{"compound": "Ga₃AlAs₃Sb", "space_group": "Amm2", "method": "GGA-PBEsol", "K_0 [GPa]": 65}
{"compound": "Na₂MgZnSTe₂", "space_group": "Cm", "method": "r²SCAN", "lowest optical-branch frequency at the BZ center (negative for an imaginary mode) [cm⁻¹]": 48.54, "one-third of the trace of the high-frequency dielectric tensor": 5.023, "directionally averaged long-wavelength refractive index": 2.241}
{"compound": "Mg2TeO5", "space_group": "Cmcm", "method": "rMS-RPBEl", "electron effective mass m* [mₑ]": 0.46}
{"compound": "ZnTe (zinc telluride)", "space_group": "I4/m", "method": "r²SCAN", "calculated band gap E_g [eV]": 1.67, "experimental value": "ZnTe (cubic, F-43m): band gap = 2.26 eV (300 K)"}
{"compound": "In4P3As", "space_group": "P3m1", "method": "HSE", "calculated band gap E_g [eV]": 1.04}
{"compound": "Mg₄CdO₅", "space_group": "C2/m", "method": "r²SCAN", "electron effective mass m* [mₑ]": 0.34}
{"compound": "Cd₃PbSTe₃", "space_group": "P3m1", "method": "PBEsol+SOC", "remark": "doubtful: it includes the strain energy of another functional's geometry", "ΔH_f [eV atom⁻¹]": -0.30}
{"compound": "LaLuO₃ (lanthanum lutetium oxide)", "space_group": "Pmn2₁", "method": "r2SCAN+D3(BJ)-ATM", "electron effective mass m* [mₑ]": 0.69}